Interstitial H in zinc-blende InP (space group F-43m) (charge +1, no free-carrier scattering, 1e20 defects/cm³) was studied in PBEsol (partly with r2SCAN force constants) + T-matrix and Boltzmann transport (remark: the same calculation in r2SCAN missed its lab check on dopants that give free carriers; the defect's scattering is probably a little low; rough, as an atom is too loosely held to be harmonic), where its mean phonon-defect scattering rate from the force-constant change alone (0.5 THz) equals 0.54 ns⁻¹, its mean phonon-defect scattering rate from the force-constant change alone (1 THz) equals 64 ns⁻¹, its mean phonon-defect scattering rate from the force-constant change alone (1.5 THz) equals 50 ns⁻¹, its mean phonon-defect scattering rate from the force-constant change alone (2 THz) equals 39 ns⁻¹ and its mean phonon-defect scattering rate from the force-constant change alone (3 THz) equals 9.2 ns⁻¹.
A Sb_Ga center in corundum-type gallium oxide (+2 charge state, 1 × 10²⁰ defects per cm³, excluding phonon scattering by free carriers) was studied in r2SCAN + T-matrix and Boltzmann transport (remark: this method missed its lab check on dopants that give free carriers; the defect's scattering is probably a little low), where its mean phonon-defect scattering rate from the force-constant change alone (1.5 THz) equals 0.47 ns⁻¹, its mean phonon-defect scattering rate from the force-constant change alone (2 THz) equals 1.8 ns⁻¹, its mean phonon-defect scattering rate from the force-constant change alone (3 THz) equals 13 ns⁻¹, its mean phonon-defect scattering rate from the force-constant change alone (4 THz) equals 50 ns⁻¹, its mean phonon-defect scattering rate from the force-constant change alone (6 THz) equals 37 ns⁻¹ and its mean phonon-defect scattering rate from the force-constant change alone (8 THz) equals 89 ns⁻¹.
Within HSE06 (partly with r2SCAN force constants) + T-matrix and Boltzmann transport, a S_O center in zincite (zinc oxide) (1 × 10²⁰ neutral defects per cubic centimeter) (remark: the same calculation in r2SCAN missed its lab check) is found to have a mean phonon-defect scattering rate from the force-constant change alone (1.5 THz) of 0.69 ns⁻¹, a mean phonon-defect scattering rate from the force-constant change alone (2 THz) of 3.8 ns⁻¹, a mean phonon-defect scattering rate from the force-constant change alone (3 THz) of 39 ns⁻¹ and a mean phonon-defect scattering rate from the force-constant change alone (4 THz) of 29 ns⁻¹.
Within HSE06 (partly with r2SCAN force constants) + T-matrix and Boltzmann transport, a P_As center in zincblende gallium arsenide (1 × 10²⁰ neutral defects per cubic centimeter) (remark: the same calculation in r2SCAN missed its lab check) is found to have a mean phonon-defect scattering rate from the force-constant change alone (0.5 THz) of 0.00033 ns⁻¹, a mean phonon-defect scattering rate from the force-constant change alone (1 THz) of 0.0066 ns⁻¹, a mean phonon-defect scattering rate from the force-constant change alone (1.5 THz) of 0.057 ns⁻¹, a mean phonon-defect scattering rate from the force-constant change alone (2 THz) of 0.61 ns⁻¹, a mean phonon-defect scattering rate from the force-constant change alone (3 THz) of 3.8 ns⁻¹ and a mean phonon-defect scattering rate from the force-constant change alone (4 THz) of 0.046 ns⁻¹.
Interstitial Zn in BN (space group F-43m) (charge +2, no free-carrier scattering, 1e20 defects/cm³) was studied in r2SCAN + T-matrix and Boltzmann transport (remark: this method missed its lab check on dopants that give free carriers; the defect's scattering is probably a little low), where its mean phonon-defect scattering rate from the force-constant change alone (3 THz) equals 0.28 ns⁻¹, its mean phonon-defect scattering rate from the force-constant change alone (4 THz) equals 0.91 ns⁻¹, its mean phonon-defect scattering rate from the force-constant change alone (6 THz) equals 4.9 ns⁻¹, its mean phonon-defect scattering rate from the force-constant change alone (8 THz) equals 18 ns⁻¹, its mean phonon-defect scattering rate from the force-constant change alone (12 THz) equals 150 ns⁻¹ and its mean phonon-defect scattering rate from the force-constant change alone (16 THz) equals 220 ns⁻¹.
Within HSE06 (partly with r2SCAN force constants) + T-matrix and Boltzmann transport, Be on Ge's site in diamond-cubic Ge (space group Fd-3m) (charge -2, no free-carrier scattering, 1e20 defects/cm³) (remark: the same calculation in r2SCAN missed its lab check on dopants that give free carriers; from a small supercell, whose images affect the defect strongly) is found to have a mean phonon-defect scattering rate from the force-constant change alone (0.5 THz) of 0.0084 ns⁻¹, a mean phonon-defect scattering rate from the force-constant change alone (1 THz) of 0.15 ns⁻¹, a mean phonon-defect scattering rate from the force-constant change alone (1.5 THz) of 0.94 ns⁻¹, a mean phonon-defect scattering rate from the force-constant change alone (2 THz) of 5.7 ns⁻¹, a mean phonon-defect scattering rate from the force-constant change alone (3 THz) of 9.4 ns⁻¹ and a mean phonon-defect scattering rate from the force-constant change alone (4 THz) of 7.0 ns⁻¹.
A F_C center in 4H-silicon carbide (space group P6_3mc) (polytype 4H, h site of the C sublattice, charge q = -1, relaxed geometry with off-site F, free-carrier scattering omitted, defect density 1e20/cm³) was studied in r2SCAN + T-matrix and Boltzmann transport (remark: this method missed its lab check on dopants that give free carriers; the defect's scattering is probably a little low), where its mean phonon-defect scattering rate from the force-constant change alone (2 THz) equals 0.63 ns⁻¹, its mean phonon-defect scattering rate from the force-constant change alone (3 THz) equals 3.9 ns⁻¹, its mean phonon-defect scattering rate from the force-constant change alone (4 THz) equals 18 ns⁻¹, its mean phonon-defect scattering rate from the force-constant change alone (6 THz) equals 220 ns⁻¹, its mean phonon-defect scattering rate from the force-constant change alone (8 THz) equals 170 ns⁻¹ and its mean phonon-defect scattering rate from the force-constant change alone (12 THz) equals 130 ns⁻¹.
Within PBEsol (partly with r2SCAN force constants) + T-matrix and Boltzmann transport, a W_Sn center in tetragonal rutile tin dioxide (+2 charge state, 1 × 10²⁰ defects per cm³, excluding phonon scattering by free carriers) (remark: the same calculation in r2SCAN missed its lab check on dopants that give free carriers; the defect's scattering is probably a little low; the change in the bonds probably reaches beyond the atoms calculated) is found to have a mean phonon-defect scattering rate from the force-constant change alone (1.5 THz) of 1.5 ns⁻¹, a mean phonon-defect scattering rate from the force-constant change alone (2 THz) of 17 ns⁻¹, a mean phonon-defect scattering rate from the force-constant change alone (3 THz) of 57 ns⁻¹, a mean phonon-defect scattering rate from the force-constant change alone (4 THz) of 56 ns⁻¹, a mean phonon-defect scattering rate from the force-constant change alone (6 THz) of 74 ns⁻¹ and a mean phonon-defect scattering rate from the force-constant change alone (8 THz) of 150 ns⁻¹.
Within HSE06 (partly with r2SCAN force constants) + T-matrix and Boltzmann transport, interstitial Al in zinc-blende BP (space group F-43m) (charge +3, no free-carrier scattering, 1e20 defects/cm³) (remark: the same calculation in r2SCAN missed its lab check on dopants that give free carriers; from a small supercell, whose images affect the defect strongly) is found to have a mean phonon-defect scattering rate from the force-constant change alone (1.5 THz) of 0.015 ns⁻¹, a mean phonon-defect scattering rate from the force-constant change alone (2 THz) of 0.048 ns⁻¹, a mean phonon-defect scattering rate from the force-constant change alone (3 THz) of 0.27 ns⁻¹, a mean phonon-defect scattering rate from the force-constant change alone (4 THz) of 0.99 ns⁻¹, a mean phonon-defect scattering rate from the force-constant change alone (6 THz) of 8.8 ns⁻¹ and a mean phonon-defect scattering rate from the force-constant change alone (8 THz) of 61 ns⁻¹.
Within HSE06 (partly with r2SCAN force constants) + T-matrix and Boltzmann transport, N on O's site in ZnInGaO4 (space group R3m) (ordered model, (3 Ga + 1 Zn)-coordinated O site, neutral, 1 unpaired electron, 1e20 defects/cm³) (remark: the same calculation in r2SCAN missed its lab check; leaves out scattering by the defect's spin or reorientation; the real, disordered material conducts heat much less well) is found to have a mean phonon-defect scattering rate from the force-constant change alone (0.5 THz) of 0.00089 ns⁻¹, a mean phonon-defect scattering rate from the force-constant change alone (1 THz) of 0.018 ns⁻¹, a mean phonon-defect scattering rate from the force-constant change alone (1.5 THz) of 0.11 ns⁻¹, a mean phonon-defect scattering rate from the force-constant change alone (2 THz) of 0.46 ns⁻¹, a mean phonon-defect scattering rate from the force-constant change alone (3 THz) of 14 ns⁻¹ and a mean phonon-defect scattering rate from the force-constant change alone (4 THz) of 6.0 ns⁻¹.
A Ta_Ga center in wurtzite gallium nitride (space group P6_3mc) (+2 charge state, 1 × 10²⁰ defects per cm³, excluding phonon scattering by free carriers) was studied in r2SCAN + T-matrix and Boltzmann transport (remark: this method missed its lab check on dopants that give free carriers; the defect's scattering is probably a little low), where its mean phonon-defect scattering rate from the force-constant change alone (1 THz) equals 0.043 ns⁻¹, its mean phonon-defect scattering rate from the force-constant change alone (1.5 THz) equals 0.22 ns⁻¹, its mean phonon-defect scattering rate from the force-constant change alone (2 THz) equals 0.70 ns⁻¹, its mean phonon-defect scattering rate from the force-constant change alone (3 THz) equals 3.4 ns⁻¹, its mean phonon-defect scattering rate from the force-constant change alone (4 THz) equals 12 ns⁻¹ and its mean phonon-defect scattering rate from the force-constant change alone (6 THz) equals 31 ns⁻¹.
A Mg_i center in diamond cubic silicon (space group Fd-3m) (+2 charge state, 1 × 10²⁰ defects per cm³, excluding phonon scattering by free carriers) was studied in HSE06 (partly with r2SCAN force constants) + T-matrix and Boltzmann transport (remark: the same calculation in r2SCAN missed its lab check on dopants that give free carriers), where its mean phonon-defect scattering rate from the force-constant change alone (1 THz) equals 0.011 ns⁻¹, its mean phonon-defect scattering rate from the force-constant change alone (1.5 THz) equals 0.064 ns⁻¹, its mean phonon-defect scattering rate from the force-constant change alone (2 THz) equals 0.24 ns⁻¹, its mean phonon-defect scattering rate from the force-constant change alone (3 THz) equals 2.5 ns⁻¹, its mean phonon-defect scattering rate from the force-constant change alone (4 THz) equals 32 ns⁻¹ and its mean phonon-defect scattering rate from the force-constant change alone (6 THz) equals 96 ns⁻¹.